Q: What does optB88-vdW//rev-vdW-DF2 give for the reaction Ru(MeCp)* → Ru(cyclo[C(CH2)CHCHCHCH])* + H* on Ru(0001) (remark: the same calculation in rev-vdW-DF2 missed its lab check)?
A: The activation barrier relative to the adsorbed reactant is 0.87 eV.

Q: What does rev-vdW-DF2 give for CH2CCHC(CH2)O* → CH2CCHCCH2* + O* on Mo(111) (remark: this method missed its lab check)?
A: The activation barrier relative to the adsorbed reactant is 0.88 eV.

Task: estimate the RPBE//rev-vdW-DF2 result for dissociation of adsorbed Rh(CH3C(O)CHC(CH2)O)(CO)2 into adsorbed Rh(CO)2 and adsorbed CH3C(O)CHC(CH2)O on Rh(211) (remark: an earlier saddle may be higher).
Answer: activation barrier relative to the adsorbed reactant 0.61 eV

Task: estimate the RPBE//rev-vdW-DF2 result for breakdown of SiCl2CH3 already adsorbed on nickel (111) into CH3* and SiCl2*.
Answer: activation barrier relative to the adsorbed reactant 0.83 eV